DFT results

TiS2I2 in C2/m, isolated sheet, 3-layer by r²SCAN+D3(BJ) => cleaving energy 0.23 J m⁻²
Al2CuCo3 in P4mm, neutral Al monovacancy (next to 4 Al, 6 Co and 4 Cu), periodic cell with 24 atoms by r2SCAN meta-GGA (remark: doubtful) => net μ_spin per cell 15.67 Bohr magnetons
Cd4Mg2Se3Te3 in Cm, neutral Mg monovacancy (next to 3 Se and 1 Te), 36-atom host supercell, chemical potentials taken from the elemental phases by PET-OMAD-S (machine-learned potential) => formation enthalpy 3.65 eV
NbO-type WN, O at the N position, 1/12 substitution by rMS-RPBEl (remark: doubtful: it includes the strain energy of another functional's geometry) => substitution energy E_sub -2.04 eV
BiGa3 in P63/mmc, (0001) facet, 11.5 Å thick by r²SCAN-L (remark: doubtful: it includes the strain energy of another functional's geometry) => surface energy σ 0.35 J m⁻²
Cu4SiGe in Imma by r2SCAN meta-GGA => density of states N(E) averaged over approximately E_F ± 0.4 eV 0.315 states/eV per atom, alloy formation enthalpy from the P4/nmm parent compounds Cu2Ge and Cu2Si 5.149 meV per atom
NaHgBiF6 in P3, neutral H interstitial, 27-atom cell, from the pure elements by r2SCAN meta-GGA => formation enthalpy 0.95 eV
RhCa8 in Fm-3m, (111) facet, 6.4 Å thick by HISS (remark: doubtful) => E_vac − E_F 2.79 eV